First-principles data

Formula & Symmetry & Case & Functional & Result \\
\hline
rhombohedral Rh$_4$SiSe$_7$ & R3, #146 & ISPIN = 1 & r²SCAN+rVV10 & D$_{calc}$ 7.71 g cm⁻³; crystal binding energy relative to isolated atoms 4.46 eV atom⁻¹; DOS at E$_F$ 0.51 per eV per atom \\
monoclinic In$_4$AlN$_5$ & Cc, #9 & - & r²SCAN & D$_{calc}$ 6.42 g cm⁻³; decomposition energy (negative if stable) 23 meV/atom; crystal binding energy relative to isolated atoms 4.10 eV atom⁻¹ \\
hexagonal MgScV$_2$MoN$_5$ & P6$_3$mc, #186 & - & PBEsol & D$_{calc}$ 5.97 g cm⁻³; decomposition energy (negative if stable) 128 meV/atom; DOS at E$_F$ 0.39 per eV per atom \\
Re(NH3)2O(OH)2·2H2O & P21/c & - & r²SCAN+rVV10 & D$_{calc}$ 3.51 g cm⁻³; decomposition energy (negative if stable) 34 meV/atom; crystal binding energy relative to isolated atoms 3.85 eV atom⁻¹ \\
tetragonal Sc$_2$In$_2$N$_3$ & P$\bar{4}$m2, #115 & - & r²SCAN & D$_{calc}$ 5.87 g cm⁻³; decomposition energy (negative if stable) 74 meV/atom; crystal binding energy relative to isolated atoms 5.09 eV atom⁻¹; DOS at E$_F$ 0.09 per eV per atom \\
Fe4Al3Ge & I4/mmm & - & r²SCAN & D$_{calc}$ 6.21 g cm⁻³; decomposition energy (negative if stable) 97 meV/atom; crystal binding energy relative to isolated atoms 4.27 eV atom⁻¹; DOS at E$_F$ 0.51 per eV per atom \\
cubic TaMn & Pm$\bar{3}$m, #221 & - & r²SCAN & D$_{calc}$ 13.87 g cm⁻³; decomposition energy (negative if stable) -50 meV/atom; crystal binding energy relative to isolated atoms 5.72 eV atom⁻¹; DOS at E$_F$ 0.22 per eV per atom \\
tetragonal MgTaN$_2$ & I4$_1$/amd, #141 & - & r²SCAN & D$_{calc}$ 9.53 g cm⁻³; crystal binding energy relative to isolated atoms 6.10 eV atom⁻¹; DOS at E$_F$ 0.20 per eV per atom \\
Ba2LaTi3H3O6 & P63/mmc & - & r²SCAN & D$_{calc}$ 5.65 g cm⁻³; decomposition energy (negative if stable) 55 meV/atom; crystal binding energy relative to isolated atoms 5.54 eV atom⁻¹; DOS at E$_F$ 0.22 per eV per atom \\
monoclinic Ba$_2$SiSb$_6$ & C2/c, #15 & - & r²SCAN & D$_{calc}$ 5.03 g cm⁻³; decomposition energy (negative if stable) 180 meV/atom; crystal binding energy relative to isolated atoms 3.11 eV atom⁻¹ \\
monoclinic Bi$_2$NiSiS$_6$ & P2$_1$/c, #14 & - & r²SCAN+rVV10 & D$_{calc}$ 4.99 g cm⁻³; decomposition energy (negative if stable) 81 meV/atom; crystal binding energy relative to isolated atoms 3.81 eV atom⁻¹ \\
trigonal CoSiTe$_4$ & P$\bar{3}$m1, #164 & - & r²SCAN+rVV10 & D$_{calc}$ 6.65 g cm⁻³; decomposition energy (negative if stable) 112 meV/atom; crystal binding energy relative to isolated atoms 3.36 eV atom⁻¹; DOS at E$_F$ 0.43 per eV per atom \\
MgZrN2 & I41/amd & - & r²SCAN & D$_{calc}$ 5.21 g cm⁻³; decomposition energy (negative if stable) -112 meV/atom; crystal binding energy relative to isolated atoms 5.85 eV atom⁻¹ \\
triclinic Mn$_2$SnGe & P$\bar{1}$, #2 & - & r²SCAN & D$_{calc}$ 6.94 g cm⁻³; decomposition energy (negative if stable) 63 meV/atom; crystal binding energy relative to isolated atoms 3.47 eV atom⁻¹; DOS at E$_F$ 0.44 per eV per atom \\
CaRuGe2 & Cmcm & no spin & r²SCAN & D$_{calc}$ 6.01 g cm⁻³; crystal binding energy relative to isolated atoms 4.55 eV atom⁻¹; DOS at E$_F$ 0.261 per eV per atom \\
orthorhombic ZrNiAg$_2$ & Pmma, #51 & - & r²SCAN & D$_{calc}$ 9.01 g cm⁻³; decomposition energy (negative if stable) 49 meV/atom; crystal binding energy relative to isolated atoms 4.20 eV atom⁻¹; DOS at E$_F$ 0.33 per eV per atom \\